Q: What does optB88-vdW//r2SCAN+rVV10 give for (dimethylamino)dimethyl(octyl)silane adsorbed on amorphous HfO<sub>2</sub> with 6.7 OH/nm² (lateral cell area: 2.39 nm²) (remark: not checked against measurements; includes a rearrangement of the surface; one patch of a glass that a learned potential made)?
A: The molecular adsorption energy, E(surface + molecule) − E(surface) − E(molecule) is -2.05 eV.